Calculated properties

Formula; System; Method; Remark; Result
(101) face of alpha-cristobalite SiO2 carrying 4.9 hydroxyls per square nanometre as single silanols; "C atom (in C6H16NSi; bonded to 3 H and Si; one of 2 alike) of the adsorbed product of the step O-H* + SiMe3(NEt2) → O-SiMe2(NEt2)* + CH4, areal coverage of 0.61 per square nanometer"; r2SCAN ΔSCF on r2SCAN+rVV10 geometries; "not checked against measurements; the product may have lower forms"; core-level C 1s binding-energy shift (relative to C bonded to 3 H and Si in gaseous SiMe3(NEt2)) 0.36 eV
one fluorine atom introduced into the amorphous Hf41Si11N48 structure; average over simulation cells; r²SCAN; "not checked against measurements; a most stable site has a host atom moved to another place, and a lower one may have been missed; a learned potential made the glass"; "ZPE contribution to the solution energy at the most stable site, referenced to F2 molecules in the gas phase 0.02 eV; zero-point correction to the activation energy of diffusion 0.00 eV"